{"compound": "zinc–oxygen bond breaking in Zn(OH)(H₂O)₂–OSn(OH)₃ on reaction with H₃PO₄ in water (cluster model of an oxide of indium, gallium, zinc or tin, for example IGZO or ITO)", "system": "3 further explicit waters, etchant at 1 mol/L, a path on which the metal first binds the new group", "method": "r2SCAN-D4/SMD//B3LYP-D4", "remark": "this method missed its lab check; the metal has fewer neighbors than in many solids, so may react far more easily than its film; the metal may hold too few waters; ωB97M-V's barriers on metals are below measured ones; forms with a further bridge, which can be much lower, were left out", "activation free energy at 25 °C (largest rise from the reactants or any earlier minimum) [kJ/mol]": 15.1}
{"compound": "aqueous-phase Si–O bond scission in the SiO₂ cluster model Si(OSiH₃)₂(OH)-OH by HF in the presence of H₃PO₄", "system": "3 further explicit waters, etchant at 1 mol/L, its parts already together, associative path", "method": "LC-ωPBE-D3(BJ)/SMD//B3LYP-D4", "remark": "this method missed its lab check", "activation free energy at 25 °C (largest rise from the reactants or any earlier minimum) [kJ/mol]": 63.2, "lg(k/s⁻¹) per bond from Eyring theory at 25 °C and c(preassociated etchant) = 1 mol/L": 1.7}
{"compound": "the aqueous cleavage of the Mo-O bond of MoO2(OH)-OMoO2OH (a cluster model of MoO3) by F⁻", "system": "2 further explicit waters, etchant at 1 mol/L, an alternative to the lowest path found, a path on which the metal first binds the new group", "method": "PBE0-D3(BJ)/SMD//B3LYP-D4", "remark": "this method missed its lab check; the metal has fewer neighbors than in many solids, so may react far more easily than its film; the metal may hold too few waters; ωB97M-V's barriers on metals are below measured ones; forms with a further bridge, which can be much lower, were left out", "activation free energy at 25 °C (largest rise from the reactants or any earlier minimum) [kJ/mol]": 41.4}
{"compound": "Si-C bond rupture in the SiF₃-CH₂OH model cluster by OH⁻(aq), representing a pristine or plasma-processed low-k film", "system": "3 further explicit waters, etchant at 1 mol/L, an alternative to the lowest path found, associative path", "method": "ωB97M-V/SMD//B3LYP-D4", "remark": "this method missed its lab check", "activation free energy at 25 °C (largest rise from the reactants or any earlier minimum) [kJ/mol]": 142.2}